Simulation summary

harmonic transition-state theory on rev-vdW-DF2 gives the cleavage of adsorbed RuO(chd) into surface-bound RuO and chd fragments on Ru(10-15) (chd: 1,3-cyclohexadiene) (remark: this method missed its lab check on barriers) a log10(k_f/s⁻¹) at 200 °C of 7.3, a log10(k_f/s⁻¹) at 300 °C of 8.3, a log10(k_f/s⁻¹) at 400 °C of 9.1 and a log10 of the reverse rate constant in s⁻¹ at 300 °C, per site at unit coverages of 4.2. harmonic transition-state theory on rev-vdW-DF2 gives the reaction SiBrCl* → SiCl* + Br* on Si-terminated tetragonal MoSi2(112) (remark: this method missed its lab check on barriers) a log10(k_f/s⁻¹) at 200 °C of 10.7, a log10(k_f/s⁻¹) at 300 °C of 11.0 and a log10(k_f/s⁻¹) at 400 °C of 11.2. harmonic transition-state theory on rev-vdW-DF2 gives the reaction Cu(dmap)2* → Cu(dmap)* + dmap* on Al-terminated θ-CuAl2(001) precovered with 3.8 CH3 per nm² (1.83 nm² cell, dmap: 1-dimethylamino-2-propoxide) (remark: this method missed its lab check on clean surfaces' barriers; the surface itself rearranges; the layer rearranges into a higher form than its reference, and a lower one may exist; the saddle has no imaginary mode on a rigid slab; the search may have missed a lower arrangement of the layer; may be too fast, as any rise to the separated fragments isn't counted) a log10(k_f/s⁻¹) at 200 °C of 12.3, a log10(k_f/s⁻¹) at 300 °C of 12.3 and a log10(k_f/s⁻¹) at 400 °C of 12.4. harmonic transition-state theory on optB88-vdW//rev-vdW-DF2 predicts that the reaction SiCl3N(C(CH3)(NCH3))(CH3)* → SiCl2N(C(CH3)(NCH3))(CH3)* + Cl* on Si-terminated CoSi2(111) (remark: the same calculation in rev-vdW-DF2 missed its lab check on barriers; a lower, chelated state may have been missed; the saddle is mainly another motion than the bond's breaking) has a log10(k_f/s⁻¹) at 200 °C of 5.2, a log10(k_f/s⁻¹) at 300 °C of 6.7 and a log10(k_f/s⁻¹) at 400 °C of 7.7. harmonic transition-state theory on rev-vdW-DF2 gives HN(CH3)2* dissociation to N(CH3)2* + H* at the (321) surface of molybdenum (remark: this method missed its lab check on barriers) a log10(k_f/s⁻¹) at 200 °C of 7.5, a log10(k_f/s⁻¹) at 300 °C of 8.4, a log10(k_f/s⁻¹) at 400 °C of 9.0, a log10 of the reverse rate constant in s⁻¹ at 300 °C, per site at unit coverages of -3.1 and a log10 of the reaction probability per incident gas molecule at 300 °C of 0.0. harmonic transition-state theory on optB88-vdW//rev-vdW-DF2 gives the reaction SiIN(CH3)2* → SiN(CH3)2* + I* on Si-terminated tetragonal WSi2(112) (remark: the same calculation in rev-vdW-DF2 missed its lab check on barriers) a log10(k_f/s⁻¹) at 200 °C of 11.2, a log10(k_f/s⁻¹) at 300 °C of 11.4, a log10(k_f/s⁻¹) at 400 °C of 11.5 and a log10 of the reverse rate constant in s⁻¹ at 300 °C, per site at unit coverages of 9.3. harmonic transition-state theory on r2SCAN+rVV10//rev-vdW-DF2 gives CH2CH* → CH2* + CH* on Si-terminated NbSi2(10-12) (remark: the same calculation in rev-vdW-DF2 missed its lab check on barriers; the barrier may be far too high, as the path may not begin at the reactant's lowest pose) a log10(k_f/s⁻¹) at 200 °C of 3.7, a log10(k_f/s⁻¹) at 300 °C of 5.3, a log10(k_f/s⁻¹) at 400 °C of 6.5 and a log10 of the reverse rate constant in s⁻¹ at 300 °C, per site at unit coverages of 2.0. harmonic transition-state theory on optB88-vdW//rev-vdW-DF2 predicts that Ta(NH2)Cl5* → TaCl5* + NH2* on the N-terminated ε-TaN(10-11) surface (remark: the same calculation in rev-vdW-DF2 missed its lab check on barriers; further bonds break past the saddle) has a log10(k_f/s⁻¹) at 200 °C of 9.1, a log10(k_f/s⁻¹) at 300 °C of 9.9, a log10(k_f/s⁻¹) at 400 °C of 10.5 and a log10 of the reverse rate constant in s⁻¹ at 300 °C, per site at unit coverages of -11.8. harmonic transition-state theory on optB88-vdW//rev-vdW-DF2 gives Ti(CH3NCH2)* → Ti* + CH3NCH2* on the N/Ti-terminated (100) surface of TiN (remark: the same calculation in rev-vdW-DF2 missed its lab check on barriers) a log10(k_f/s⁻¹) at 200 °C of -7.1, a log10(k_f/s⁻¹) at 300 °C of -3.6, a log10(k_f/s⁻¹) at 400 °C of -1.2 and a log10 of the reverse rate constant in s⁻¹ at 300 °C, per site at unit coverages of 9.6. harmonic transition-state theory on r2SCAN+rVV10//rev-vdW-DF2 gives the reaction chain-C6* → CCCC* + C2* on Al-terminated RuAl(100) (chain-C6: a chain of bare carbon atoms) (remark: the same calculation in rev-vdW-DF2 missed its lab check on barriers) a log10(k_f/s⁻¹) at 200 °C of -0.6, a log10(k_f/s⁻¹) at 300 °C of 1.6, a log10(k_f/s⁻¹) at 400 °C of 3.2 and a log10 of the reverse rate constant in s⁻¹ at 300 °C, per site at unit coverages of 3.2. harmonic transition-state theory on rev-vdW-DF2 gives the reaction Pt(CH3)2* → Pt(CH3)* + CH3* on Pt(111) (remark: this method missed its lab check on barriers; no saddle, as the path falls straight to the products) a log10(k_f/s⁻¹) at 200 °C of 8.5, a log10(k_f/s⁻¹) at 300 °C of 9.1, a log10(k_f/s⁻¹) at 400 °C of 9.6 and a log10 of the reverse rate constant in s⁻¹ at 300 °C, per site at unit coverages of 8.7. harmonic transition-state theory on RPBE//rev-vdW-DF2 gives the reaction CH3CH2NHCH3* → CH3CHNHCH3* + H* on Rh(111) a log10(k_f/s⁻¹) at 200 °C of 5.9, a log10(k_f/s⁻¹) at 300 °C of 7.1, a log10(k_f/s⁻¹) at 400 °C of 8.0, a log10 of the reverse rate constant in s⁻¹ at 300 °C, per site at unit coverages of 6.1 and a log10 of the reaction probability per incident gas molecule at 300 °C of -8.5. harmonic transition-state theory on RPBE//rev-vdW-DF2 predicts that the dissociation of adsorbed Al(N(CH3)2)3Cl into adsorbed Al(N(CH3)2)3 and Cl on Al-terminated Al3Ti(110) has a log10(k_f/s⁻¹) at 200 °C of 8.1, a log10(k_f/s⁻¹) at 300 °C of 9.2, a log10(k_f/s⁻¹) at 400 °C of 9.9 and a log10 of the reverse rate constant in s⁻¹ at 300 °C, per site at unit coverages of 4.3. harmonic transition-state theory on rev-vdW-DF2 predicts that CH3CHCH2N(CH3)CH3* dissociation to CH3CHCHN(CH3)CH3* + H* on the NiSi(111) surface exposing both Ni and Si (remark: this method missed its lab check on barriers; the barrier may be too low, as DFT didn't follow the whole path) has a log10(k_f/s⁻¹) at 200 °C of 2.4, a log10(k_f/s⁻¹) at 300 °C of 4.5, a log10(k_f/s⁻¹) at 400 °C of 6.1 and a log10 of the reverse rate constant in s⁻¹ at 300 °C, per site at unit coverages of 3.0. harmonic transition-state theory on RPBE//rev-vdW-DF2 predicts that CH3NH* dissociation to CH3N* + H* on the RhAl(110) surface exposing both Al and Rh has a log10(k_f/s⁻¹) at 200 °C of 5.6, a log10(k_f/s⁻¹) at 300 °C of 7.0, a log10(k_f/s⁻¹) at 400 °C of 8.0 and a log10 of the reverse rate constant in s⁻¹ at 300 °C, per site at unit coverages of 4.0. harmonic transition-state theory on optB88-vdW//rev-vdW-DF2 gives the reaction Ti(C2H5)CpCl2* → TiCpCl2* + C2H5* on Al-terminated γ-TiAl(110) (remark: the same calculation in rev-vdW-DF2 missed its lab check on barriers; the program warned about an electronic state; the barrier may be far too high, as the path may not begin at the reactant's lowest pose) a log10(k_f/s⁻¹) at 200 °C of 0.2, a log10(k_f/s⁻¹) at 300 °C of 2.6, a log10(k_f/s⁻¹) at 400 °C of 4.2 and a log10 of the reverse rate constant in s⁻¹ at 300 °C, per site at unit coverages of -3.1. harmonic transition-state theory on RPBE//rev-vdW-DF2 predicts that the reaction Ir(hfac)(CO)2* → Ir(CO)2* + hfac* on Ir(211) (hfac: hexafluoroacetylacetonate) has a log10(k_f/s⁻¹) at 200 °C of 12.2, a log10(k_f/s⁻¹) at 300 °C of 12.4, a log10(k_f/s⁻¹) at 400 °C of 12.5, a log10 of the reverse rate constant in s⁻¹ at 300 °C, per site at unit coverages of 2.0 and a log10 of the reaction probability per incident gas molecule at 300 °C of 0.0. harmonic transition-state theory on optB88-vdW//rev-vdW-DF2 predicts that the reaction C2H5* → C2H4* + H* on Si-terminated Mo3Si(110) (remark: the same calculation in rev-vdW-DF2 missed its lab check on barriers) has a log10(k_f/s⁻¹) at 200 °C of 0.5, a log10(k_f/s⁻¹) at 300 °C of 2.5, a log10(k_f/s⁻¹) at 400 °C of 4.0 and a log10 of the reverse rate constant in s⁻¹ at 300 °C, per site at unit coverages of 9.6. harmonic transition-state theory on optB88-vdW//rev-vdW-DF2 gives the reaction of surface-bound Mo(NH2)Cl with one hydrogen adatom that leaves Mo(NH2) and HCl adsorbed on the Mo/N-terminated (001) face of beta-phase Mo2N (remark: the same calculation in rev-vdW-DF2 missed its lab check on barriers; the program warned about an electronic state; the saddle is only one stage's, and another may be higher; DFT didn't follow the whole path) a log10 of the forward reaction rate per site in s⁻¹ at unit coverages and 200 °C of -18.1, a log10 of the forward reaction rate per site in s⁻¹ at unit coverages and 300 °C of -12.5 and a log10 of the forward reaction rate per site in s⁻¹ at unit coverages and 400 °C of -8.6. harmonic transition-state theory on rev-vdW-DF2 gives the reaction Al(iPr-amd)Cl2* → Al(iPr-amd)Cl* + Cl* on Al/Co-terminated CoAl(110) (iPr-amd: N,N'-diisopropylacetamidinate) (remark: this method missed its lab check on barriers; the program warned about an electronic state) a log10(k_f/s⁻¹) at 200 °C of 11.3, a log10(k_f/s⁻¹) at 300 °C of 11.5, a log10(k_f/s⁻¹) at 400 °C of 11.7 and a log10 of the reverse rate constant in s⁻¹ at 300 °C, per site at unit coverages of 4.0. harmonic transition-state theory on rev-vdW-DF2 gives SiClI* dissociation into SiCl* and I* on the Si-terminated C49-TiSi2(021) surface (a < c < b) (remark: this method missed its lab check on barriers; the saddle is mainly another motion than the bond's breaking) a log10(k_f/s⁻¹) at 200 °C of 11.0, a log10(k_f/s⁻¹) at 300 °C of 11.3, a log10(k_f/s⁻¹) at 400 °C of 11.6 and a log10 of the reverse rate constant in s⁻¹ at 300 °C, per site at unit coverages of 3.7. harmonic transition-state theory on RPBE//rev-vdW-DF2 gives BHF* dissociation to BH* + F* at the (110) surface of tungsten a log10(k_f/s⁻¹) at 200 °C of -0.3, a log10(k_f/s⁻¹) at 300 °C of 1.8, a log10(k_f/s⁻¹) at 400 °C of 3.4 and a log10 of the reverse rate constant in s⁻¹ at 300 °C, per site at unit coverages of 4.0. harmonic transition-state theory on optB88-vdW//rev-vdW-DF2 predicts that the reaction CHCHCHCHCHCH* → 2 CHCHCH* on Cu(111) (remark: the same calculation in rev-vdW-DF2 missed its lab check on barriers) has a log10(k_f/s⁻¹) at 200 °C of -3.6, a log10(k_f/s⁻¹) at 300 °C of -0.7, a log10(k_f/s⁻¹) at 400 °C of 1.4 and a log10 of the reverse rate constant in s⁻¹ at 300 °C, per site at unit coverages of 9.2. harmonic transition-state theory on rev-vdW-DF2 gives surface decomposition of C2H5* to C2H4* + H* on the Al termination of Al3Ta(110) (remark: this method missed its lab check on barriers) a log10(k_f/s⁻¹) at 200 °C of 0.5, a log10(k_f/s⁻¹) at 300 °C of 2.6, a log10(k_f/s⁻¹) at 400 °C of 4.2 and a log10 of the reverse rate constant in s⁻¹ at 300 °C, per site at unit coverages of 9.2. harmonic transition-state theory on optB88-vdW//rev-vdW-DF2 predicts that the H2* + Cl* → HCl* + H* step on the Co/Si-terminated (100) facet of CoSi (remark: the same calculation in rev-vdW-DF2 missed its lab check on barriers; no saddle was found on the path) has a log10 of the forward reaction rate per site in s⁻¹ at unit coverages and 200 °C of 1.8, a log10 of the forward reaction rate per site in s⁻¹ at unit coverages and 300 °C of 4.0, a log10 of the forward reaction rate per site in s⁻¹ at unit coverages and 400 °C of 5.5 and a log10 of the reverse rate constant in s⁻¹ at 300 °C, per site at unit coverages of 13.1. harmonic transition-state theory on RPBE//rev-vdW-DF2 gives the reaction SiCl* → Cl* + Si* on Si-terminated ZrSi2(021) (axes c < a < b) a log10(k_f/s⁻¹) at 200 °C of 2.7, a log10(k_f/s⁻¹) at 300 °C of 4.4, a log10(k_f/s⁻¹) at 400 °C of 5.6 and a log10 of the reverse rate constant in s⁻¹ at 300 °C, per site at unit coverages of 3.3. harmonic transition-state theory on RPBE//rev-vdW-DF2 predicts that SiClN(CH3)2* → N(CH3)2* + SiCl* over the Si-terminated (011) facet of PtSi (b < a < c) has a log10(k_f/s⁻¹) at 200 °C of 6.9, a log10(k_f/s⁻¹) at 300 °C of 8.0, a log10(k_f/s⁻¹) at 400 °C of 8.8 and a log10 of the reverse rate constant in s⁻¹ at 300 °C, per site at unit coverages of 4.7. harmonic transition-state theory on r2SCAN+rVV10//rev-vdW-DF2 predicts that the C2H4* → 2 CH2* step on a slab of RuSi(110) (CsCl prototype) terminated by Ru/Si (remark: the same calculation in rev-vdW-DF2 missed its lab check on barriers) has a log10(k_f/s⁻¹) at 200 °C of -9.2, a log10(k_f/s⁻¹) at 300 °C of -5.4, a log10(k_f/s⁻¹) at 400 °C of -2.7, a log10 of the reverse rate constant in s⁻¹ at 300 °C, per site at unit coverages of 3.1 and a log10 of the reaction probability per incident gas molecule at 300 °C of -12.8.